Simulation summary

formula  space group  case  method  work function [eV]
InTe2  Cmcm  (011) facet  r2SCAN+rVV10  5.2